Calculated properties

crystal; space group; system; functional; remark; formation energy [eV]
Cu2InGaO4; P-3m1; neutral Ga vacancy, 32-atom cell, from the pure elements; PBE+D3(BJ); doubtful: it includes the strain energy of another functional's geometry; 6.09
W3Mo2Si10; No. 12; neutral missing Mo atom, 30-atom cell, from the pure elements; DFT-r2SCAN; -; 3.90
OsRu3B8; Amm2; neutral B-on-Ru antisite (site 2 of 2), 36-atom cell, from the pure elements; DFT-r2SCAN; doubtful: it includes the strain energy of another functional's geometry; 4.19
Ca2NI; R-3m; neutral N vacancy, 28-atom cell, from the pure elements; DFT-PBEsol; -; 3.37
α-GeTe; -; neutral missing Ge atom, under -1.5% of biaxial strain in the (0001) plane, 32-atom cell, Ge-rich; DFT-r2SCAN; doubtful: it includes the strain energy of another functional's geometry; 0.03
Zr3GeO8; No. 121; neutral missing O atom (3-fold site), 24-atom cell, from the pure elements; DFT-PBE; -; 5.90
InGa3S4; No. 156; neutral O at an interstitial site, 32-atom cell, from the pure elements; PBE+D4; doubtful: it includes the strain energy of another functional's geometry; -2.34
GeBi2Te4; -; neutral Te on the Bi site in a sheet, under +1% of biaxial strain in its plane, 28-atom cell, from the pure elements; DFT-PBEsol; -; 1.32
CdZnP2S6; No. 5; neutral missing P atom, 30-atom cell, from the pure elements; PBE+D3(BJ); -; 2.71
Cd5HgS6; No. 8; neutral missing S atom (site 3 of 6), 24-atom cell, from the pure elements; PET-OMat-S+D3(BJ) (machine-learned potential); -; 2.78
WMoSe3Te; No. 156; neutral W on the Te site, 24-atom cell, from the pure elements; MS2; doubtful: it includes the strain energy of another functional's geometry; 5.04
GaAl5P6; P1; neutral O interstitial, 48-atom cell, from the pure elements; SevenNet-l3i5 (machine-learned potential); -; -1.81